1. GeS in P4/nmm, tetragonal, holes: r2SCAN + SOC (remark: The undoped crystal's own electrons and holes change the coefficient by 10 μV/K or more up to 10¹⁸ per cm³ at 900 K, and the second set's often at heavier doping and lower temperature too. Those values hang on the gap, and on giving electrons and holes the same relaxation time. r2SCAN usually makes a gap too narrow. HSE06 gives these bands a gap of 1.13 eV) peak τ-scaled power factor σS²/τ at 300 K under the constraint abs(S) ≥ 100 μV K⁻¹ 21 ×10¹⁰ W/(m K² s)
2. K2Al2O3F2 in C2/m, monoclinic, holes: r2SCAN + SOC maximum S²σ/τ at 300 K 11 ×10¹⁰ W/(m K² s), maximum S²σ/τ at 600 K 15 ×10¹⁰ W/(m K² s), maximum S²σ/τ at 900 K 17 ×10¹⁰ W/(m K² s)
3. Sc2W3O12 in Pbcn, electrons: r2SCAN + SOC maximum S²σ/τ at 300 K 9.1 ×10¹⁰ W/(m K² s), maximum S²σ/τ at 600 K 14 ×10¹⁰ W/(m K² s), maximum S²σ/τ at 900 K 14 ×10¹⁰ W/(m K² s)
4. Ge2SiS4 in P2_1/c, monoclinic, conduction electrons: HSE06 + SOC maximum S²σ/τ at 300 K 22 ×10¹⁰ W/(m K² s), maximum S²σ/τ at 600 K 44 ×10¹⁰ W/(m K² s), maximum S²σ/τ at 900 K 54 ×10¹⁰ W/(m K² s)
5. rutile SnO2, conduction electrons: r2SCAN + SOC maximum S²σ/τ at 300 K 1.9 ×10¹⁰ W/(m K² s), maximum S²σ/τ at 600 K 5.3 ×10¹⁰ W/(m K² s), maximum S²σ/τ at 900 K 9.7 ×10¹⁰ W/(m K² s)
6. Ba3(BO3)2 in R-3c, rhombohedral, conduction electrons: r2SCAN + SOC peak τ-scaled power factor σS²/τ at 300 K under the constraint abs(S) ≥ 100 μV K⁻¹ 20 ×10¹⁰ W/(m K² s)
7. tetragonal Sr2MgMoO6, conduction electrons: r2SCAN + SOC maximum S²σ/τ at 300 K 19 ×10¹⁰ W/(m K² s), maximum S²σ/τ at 600 K 45 ×10¹⁰ W/(m K² s), maximum S²σ/τ at 900 K 57 ×10¹⁰ W/(m K² s)
8. Bi2TeO6 in Cmce, holes: r2SCAN + SOC maximum S²σ/τ at 300 K 16 ×10¹⁰ W/(m K² s), maximum S²σ/τ at 600 K 26 ×10¹⁰ W/(m K² s), maximum S²σ/τ at 900 K 32 ×10¹⁰ W/(m K² s)
9. bismuth gallium oxide (BiGaO3) in P4mm, tetragonal, holes: r2SCAN + SOC maximum S²σ/τ at 300 K 12 ×10¹⁰ W/(m K² s), maximum S²σ/τ at 600 K 35 ×10¹⁰ W/(m K² s), maximum S²σ/τ at 900 K 59 ×10¹⁰ W/(m K² s)
10. CsNa2Be6(BO3)5 in C2, monoclinic, holes: HSE06 + SOC (remark: The holes are so heavy that they may hop rather than move in bands, which the calculation assumes) maximum S²σ/τ at 300 K 4.6 ×10¹⁰ W/(m K² s), maximum S²σ/τ at 600 K 6.3 ×10¹⁰ W/(m K² s), maximum S²σ/τ at 900 K 6.4 ×10¹⁰ W/(m K² s)
11. yttrium bismuth oxide (Y3BiO3) in C2/m, monoclinic, holes: HSE06 + SOC maximum S²σ/τ at 300 K 20 ×10¹⁰ W/(m K² s), maximum S²σ/τ at 600 K 44 ×10¹⁰ W/(m K² s), maximum S²σ/τ at 900 K 66 ×10¹⁰ W/(m K² s)
12. lithium dysprosium oxide (LiDyO2) in Pnma, orthorhombic, holes: DFT-HSE06 maximum S²σ/τ at 300 K 29 ×10¹⁰ W/(m K² s), maximum S²σ/τ at 600 K 41 ×10¹⁰ W/(m K² s), maximum S²σ/τ at 900 K 44 ×10¹⁰ W/(m K² s)
13. SrLaMgNbO6 in I-4, tetragonal, conduction electrons: r2SCAN + SOC maximum S²σ/τ at 300 K 20 ×10¹⁰ W/(m K² s), maximum S²σ/τ at 600 K 37 ×10¹⁰ W/(m K² s), maximum S²σ/τ at 900 K 42 ×10¹⁰ W/(m K² s)
14. cesium sodium vanadium oxide (Cs2NaVO4) in P2_1/m, monoclinic, holes: r2SCAN + SOC (remark: The holes are so heavy that they may hop rather than move in bands, which the calculation assumes) maximum S²σ/τ at 300 K 14 ×10¹⁰ W/(m K² s), maximum S²σ/τ at 600 K 16 ×10¹⁰ W/(m K² s), maximum S²σ/τ at 900 K 14 ×10¹⁰ W/(m K² s)
15. SbSe in Imm2, orthorhombic, conduction electrons: HSE06 + SOC peak τ-scaled power factor σS²/τ at 300 K under the constraint abs(S) ≥ 100 μV K⁻¹ 20 ×10¹⁰ W/(m K² s)
16. ScSbSe3 in P21/m, holes: HSE06 + SOC maximum S²σ/τ at 300 K 3.5 ×10¹⁰ W/(m K² s), maximum S²σ/τ at 600 K 8.6 ×10¹⁰ W/(m K² s), maximum S²σ/τ at 900 K 14 ×10¹⁰ W/(m K² s)